* diamond cubic Si [No. 227], nearest-neighbor H$_\text{i}$–Au$_\text{Si}$ pair, charge +1, spin 1/2, about C1 symmetry, nucleus: Si with 3 Si at 2.33 to 2.36 Å and 1 Au at 2.49 Å, with the most spin: DFT-HSE06 (remark: the isotropic part lacks core polarization) principal ²⁹Si hyperfine value (smallest in size) -68.9 MHz, principal ²⁹Si hyperfine value (middle in size) -69.2 MHz, principal ²⁹Si hyperfine value (largest in size) -170 MHz
* 4H-SiC, nearest-neighbor H$_\text{i}$–Mg$_\text{Si}$ pair, 4H polytype, charge 0, spin 1/2, on the quasi-cubic site of Si, about C1 symmetry, nucleus: Si with 4 C at 1.86 to 1.91 Å, 1.87 Å from the atom with the most spin: DFT-HSE06 (remark: the isotropic part lacks core polarization) principal ²⁹Si hyperfine value (smallest in size) 24.9 MHz, principal ²⁹Si hyperfine value (middle in size) 25.4 MHz, principal ²⁹Si hyperfine value (largest in size) 26.2 MHz